{"compound": "one S atom on suspended monolayer hexagonal BN with a tetravacancy of one N and its three bonded neighbours", "system": "at its lowest-energy site", "method": "RPBE-D3(0) on r2SCAN+rVV10 geometries", "remark": "bonds of the sheet break open", "net spin magnetisation [μ_B]": 4}
{"compound": "C vacancy near the SiO2 interface on both polar faces of 4H-SiC (model 3)", "system": "3.8 Å from the SiO2/4H-SiC(0001) interface (Si face, interface 1), on the SiC side, site bonded to 4 Si", "method": "HSE06", "remark": "one site in one model", "total spin magnetisation in charge state 0 [μ_B]": 0.00, "smallest Si-Si interatomic distance across the vacant site (charge state 0) [Å]": 2.66}
{"compound": "Si vacancy near the SiO2/relaxed Si0.25Ge0.75(001) interface", "system": "distance into Si0.25Ge0.75 from interface 1: 2.4 Å, first coordination shell of 2 Ge and 2 Si", "method": "HSE06", "remark": "one site in one model; the defect moves or rebonds away from this site; its rebonding leaves an atom further out short of a bond", "total spin magnetisation in charge state -3 [μ_B]": 1, "minimum Si-Ge distance across the vacancy (q = -3) [Å]": 2.41, "Hirshfeld spin on the main spin-bearing atom, Si, q = -3 [μ_B]": 0.31}
{"compound": "Ge interstitial near the interface between HfO2/SiO2 and Si0.75Ge0.25(001) strained to Si", "system": "1.4 Å into the amorphous SiO2 from interface 4, the lower (001) face of Si0.75Ge0.25 against SiO2, bonded to 3 O at charge +2, bonded to 1 H + 1 O + 2 Si at charge 0", "method": "HSE06", "remark": "one site in one model", "total spin magnetisation in charge state +2 [μ_B]": 0.00, "shortest bond distance from the Ge atom, to a neighbouring O, charge state +2 [Å]": 1.918, "IAO charge of the Ge atom, charge state +2 [e]": 0.94}